DFT results

Crystal  Symmetry  System  Method  Remark  Result
CuPt-ordered In₂AsSb  -  -1.6% equibiaxial strain in (112̄0)  PBEsol  -  volume 30.8 Å³/atom
NbTaP₂  Imm2  +1% equibiaxial strain in (001)  SevenNet-l3i5 (machine-learned potential)  -  energy relative to the unstrained cell 3.671 meV/atom; mean in-plane stress, positive in tension 3.651 GPa
SnIn₂Ag₃Au₃  P3m1  -  vdW-DF-cx  -  density of states within about 0.2 eV of the Fermi level 0.345 states/eV per atom
strontium aluminum niobate  P4/mmm  -  r²SCAN  doubtful  mean electron mass 0.43 m_e